When α-Ga₂O₃ (R-3c) containing 2.6×10²¹ cm⁻³ substitutional F on O sites (4.17% site fraction) (periodic array of neutral dopants, at the undoped r2SCAN lattice, no spin-orbit coupling) is calculated with HSE06 on r2SCAN geometries (remark: this method missed its lab check), the calculated Eg(doped) − Eg(undoped), taken between host-like band edges is -0.331 eV.

When In-site-doped InSb (F-43m) with 2.3×10²⁰ Zn atoms per cm³ (1.56% of that sublattice) (periodic array of neutral dopants, at the undoped r2SCAN+rVV10 lattice, no spin-orbit coupling) is calculated with TASK on r2SCAN geometries (remark: the same calculation in HSE06 missed its lab check), the calculated Eg(doped) − Eg(undoped), taken between host-like band edges is -0.001 eV.

We ran LAK on r2SCAN geometries on In-site-doped InSb (F-43m) with 2.3×10²⁰ Si atoms per cm³ (1.56% of that sublattice) (periodic array of neutral dopants, at the undoped r2SCAN+rVV10 lattice, no spin-orbit coupling) (remark: the same calculation in HSE06 missed its lab check) and found that its calculated Eg(doped) − Eg(undoped), taken between host-like band edges is -0.081 eV.

We ran LAK on r2SCAN geometries on InGaZnO4 (R3m) with Y on 6.25% of the Zn sites (7.7×10²⁰ cm⁻³) (crystal with Ga and Zn in separate layers, periodic array of neutral dopants, at the undoped r2SCAN lattice, no spin-orbit coupling) (remark: the same calculation in HSE06 missed its lab check) and found that its calculated Eg(doped) − Eg(undoped), taken between host-like band edges is 0.092 eV.

We ran TASK on r2SCAN geometries on MgZnO₂ (Pmc21) with Cl replacing 6.25% of the O atoms, i.e. 2.6×10²¹ Cl atoms per cm³ (ordered alloy, periodic array of neutral dopants, site beside 2 Mg and 2 Zn, at the undoped r2SCAN lattice, site symmetry m, no spin-orbit coupling) (remark: the same calculation in HSE06 missed its lab check; another form is close in energy, and other methods may prefer it) and found that its calculated Eg(doped) − Eg(undoped), taken between host-like band edges is 0.032 eV.

When Si3Ge (P-4m2) with Pb on 4.17% of the Si sites (1.5×10²¹ cm⁻³) (ordered alloy, periodic array of neutral dopants, site beside 2 Si and 2 Ge, at the undoped r2SCAN lattice, site symmetry mm2, no spin-orbit coupling) is calculated with HSE06 on r2SCAN geometries (remark: this method missed its lab check; another form is close in energy, and other methods may prefer it), the calculated Eg(doped) − Eg(undoped), taken between host-like band edges is -0.107 eV.

We ran TASK on r2SCAN geometries on tantalum-doped c-SrTiO₃ (Pm-3m) (Ta on 12.5% of Ti sites, 2.1×10²¹ Ta atoms per cm³) (periodic array of neutral dopants, at the undoped r2SCAN lattice, no spin-orbit coupling) (remark: the same calculation in HSE06 missed its lab check; forms that distort the whole host were lower) and found that its calculated Eg(doped) − Eg(undoped), taken between host-like band edges is 0.292 eV.

We ran HSE06 on r2SCAN geometries on B-site-doped BP (F-43m) with 6.7×10²⁰ Si atoms per cm³ (1.56% of that sublattice) (periodic array of neutral dopants, at the undoped r2SCAN lattice, no spin-orbit coupling) (remark: this method missed its lab check) and found that its calculated Eg(doped) − Eg(undoped), taken between host-like band edges is -0.066 eV.

We ran TASK on r2SCAN+rVV10 geometries on HfS₂ (P-3m1) with 1.04% of the S sites occupied by N (3.1×10²⁰ cm⁻³) (bulk layered crystal, periodic array of neutral dopants, at the undoped r2SCAN+rVV10 lattice, no spin-orbit coupling) (remark: the same calculation in HSE06 missed its lab check) and found that its calculated Eg(doped) − Eg(undoped), taken between host-like band edges is 0.012 eV.

When thallium-doped 3C-SiC (F-43m) with [Tl_C] = 7.6×10²⁰ cm⁻³ (1.56% of that sublattice) (periodic array of neutral dopants, at the undoped r2SCAN lattice, no spin-orbit coupling) is calculated with r²SCAN (remark: not checked against measurements; its carriers are neither clearly free nor bound), the calculated Eg(doped) − Eg(undoped), taken between host-like band edges is 0.110 eV.

We ran LAK on r2SCAN+rVV10 geometries on 2H-MoS₂ (P63/mmc) substitutionally doped with antimony to 3.7×10²⁰ cm⁻³ (1% of the sulfur sites) (bulk layered crystal, periodic array of neutral dopants, at the undoped r2SCAN+rVV10 lattice, no spin-orbit coupling) (remark: the same calculation in HSE06 missed its lab check) and found that its calculated Eg(doped) − Eg(undoped), taken between host-like band edges is -0.043 eV.

When heavily manganese-doped β-Ga₂O₃ (C2/m) with dopants occupying 4.17% of the gallium sites (1.6×10²¹ atoms/cm³) (periodic array of neutral dopants, site beside 6 O, at the undoped r2SCAN lattice, site symmetry m, no spin-orbit coupling) is calculated with TASK on r2SCAN geometries (remark: not checked against measurements; another form is close in energy, and other methods may prefer it; other states lie between the host-like edges), the calculated Eg(doped) − Eg(undoped), taken between host-like band edges is 0.104 eV.